ZrSiC2 (R3m, no. 160), V_Si^{0}, 28-atom cell, from the pure elements by DFT (PBEsol) -> ΔEf 6.94 eV
6H-SiC, V_C^{0} (site 2 of 3), 48-atom cell, C-rich by WC (remark: doubtful: it includes the strain energy of another functional's geometry) -> ΔEf 4.01 eV
ScInN2 (Pmm2), neutral N vacancy (site 2 of 6), 24-atom cell, from the pure elements by r2SCAN meta-GGA -> ΔEf 3.52 eV
Al2PAs (P3m1), neutral As vacancy, 36-atom cell, from the pure elements by DFT (PBEsol) -> ΔEf 3.60 eV
ordered Sb2Te1.5Se1.5 (P1, no. 1), V_Se^{0} (site 3 of 3), 30-atom cell, from the pure elements by DFT (PBE) (remark: doubtful: it includes the strain energy of another functional's geometry) -> ΔEf 1.49 eV
MgTe (F-43m, no. 216), Li_i^{0}, 32-atom cell, Mg-rich by PET-OMat-S (machine-learned potential) -> ΔEf -0.26 eV
β-Ga2Se3 (Cc, no. 9), H_i^{0}, 30-atom cell, Se-rich by rSCAN (remark: doubtful: it includes the strain energy of another functional's geometry) -> ΔEf 1.39 eV
PtNi3Ge2Si2 (Pm, no. 6), Si_Ni^{0} (site 1 of 3), 32-atom cell, from the pure elements by DFT (PBE) -> ΔEf 2.50 eV
wurtzite CdO, O_i^{0}, under -1% of biaxial strain in the (0001) plane, 36-atom cell, Cd-rich by SCAN (remark: doubtful: it includes the strain energy of another functional's geometry) -> ΔEf 3.76 eV
Zr2TiN3 (P2/m), neutral Zr vacancy (site 3 of 3), 24-atom cell, from the pure elements by DFT (PBEsol) -> ΔEf 4.23 eV
B5N2P2As (Cm), neutral B vacancy (site 2 of 5), 40-atom cell, from the pure elements by PET-OMat-S (machine-learned potential) -> ΔEf 0.74 eV
MgCuAl2 (Cmcm), neutral Al vacancy, 32-atom cell, from the pure elements by DFT (PBE) (remark: doubtful: it includes the strain energy of another functional's geometry) -> ΔEf 1.65 eV